## hexagonal ordered W0.75Mo0.25Te2 in P-6m2, no. 187, -2.4% uniaxial strain along [11-20]
rev-vdW-DF2 results
remark: doubtful
mean electron effective mass: 0.45 electron masses

## rhombohedral KNbO3 in R3m
SCAN results
mean electron effective mass: 0.81 electron masses

## trigonal CsTlBr2 in P-3m1, no. 164
SCAN results
mean electron effective mass: 0.42 electron masses

## orthorhombic Pb3SnTi2O9 in Pmm2, no. 25
r²SCAN results
mean electron effective mass: 0.65 electron masses

## rhombohedral ordered PbHf0.5Ti0.5O3 in R3m, no. 160
PBE results
mean electron effective mass: 1.18 electron masses

## orthorhombic ordered Ge0.5Si0.5O2 in Cmmm, no. 65, at 6 GPa
PBE results
mean electron effective mass: 0.33 electron masses

## trigonal LaBiIn2O6 in P-3m1, no. 164, -2.4% biaxial strain in the (0001) plane, other dimensions held
PBEsol results
mean electron effective mass: 0.55 electron masses

## MgCd4O5 in I-4m2
r²SCAN results
mean electron effective mass: 0.13 electron masses

## trigonal Cd6SeSTe4 in P3, no. 143, +1.2% uniaxial strain along [1-100]
LDA results
remark: doubtful: the gap is so narrow that the bands may be inverted
mean electron effective mass: 0.05 electron masses

## zinc blende Si0.5Sn0.5, +1% uniaxial strain along [111]
rSCAN results
mean electron effective mass: 0.14 electron masses

## cubic GeTiO3 in Pm-3m, no. 221
PBE results
remark: doubtful
mean electron effective mass: 0.28 electron masses

## cristobalite-type BPO4 in I-4, no. 82, +0.8% biaxial strain in the (001) plane
PBEsol results
mean electron effective mass: 0.58 electron masses